According to HISS, Mn substituting for Rh in NbRh (space group P4/mmm) (1 in 16) (remark: doubtful) has a net spin moment of the cell of 2.324 μB.
At the GGA-PBEsol level, Bi substituting for Te (site 2 of 3) in K2Sb2SeTe3 (space group P1) (1 in 12) shows a net spin moment of the cell of 1 μB and a largest spin moment on one atom of 0.322 μB.
At the r2SCAN meta-GGA level, substitutional Hf on the Bi site in Ba2ScBiO6 (space group Fm-3m, cubic) (1 in 4) (remark: doubtful) shows a net spin moment of the cell of 0.328 μB and a largest spin moment on one atom of 0.026 μB.
At the r2SCAN+D3(BJ) level, a neutral vacancy on the In sublattice (site 2 of 3) in ordered Sc0.25In0.375Ga0.375N (space group Cm, monoclinic) (32-atom cell) shows a net spin moment of the cell of 3 μB and a largest spin moment on one atom of 0.710 μB.